| formula | system | theory | remark | nuclear quadrupole coupling constant C_Q of ¹⁷O [MHz] |
|---|---|---|---|---|
| amorphous InGaZnO4 of low density (4.75 g/cm³) | O atom (bonded to 2 In and 1 Zn; 2.98 Å from the defect) at an O vacancy (charge +2; the missing O was bonded to 1 In and 2 Ga; nearest metals Ga at 1.9 Å, Ga at 2.0 Å, In at 2.4 Å, Ga at 3.3 Å and Ga at 3.5 Å) | LAK on r2SCAN geometries | such values missed their lab check; a learned potential made the glass | 5.74 |